Computed values

| crystal | space group | functional | remark | calculated band gap [eV] | expt. |
|---|---|---|---|---|---|
| LiOsWO6 | Pbcn | HSE06+D3 | - | 1.67 | - |
| W8AlGe | Cmmm | GGA-PBE | - | 0.00 | - |
| BeSiO3 | R-3c | GGA-PBE | - | 5.68 | - |
| SrPbHf2O6 | R3 | DD-r2SCANH with spin-orbit coupling | - | 4.83 | - |
| Ba2Mg2TiN4 | P42/mcm | HSE | - | 2.39 | - |
| K2ThCl6 | P-3 | HSE | - | 6.11 | - |
| PdS | P4_2/mmc | HSE | - | 0.98 | PdS (P42/m): band gap 1.6 eV |
| Li3SbO4 | P2/c | r²SCAN | - | 4.09 | - |
| BaMo2O4 | P-1 | r2SCAN+U | - | 2.38 | - |
| KBeAs | P2_13 | HSE | - | 1.93 | - |
| Mg2SiSe4 | Pmn2_1 | HSEsol | - | 3.62 | - |
| ν-NdBO3 | - | PBE0 | 4f levels left out | 7.56 | - |
| Ca3LaSbTe3 | Pmma | HSE | - | 0.76 | - |
| FeCo2H2 | P63/mmc | GGA-PBE | - | 0.00 | - |
| KAgFeTe2 | Cmme | HSE | - | 1.49 | - |
| RbNi2F6 | Fd-3m | r2SCAN+U | - | 0.00 | - |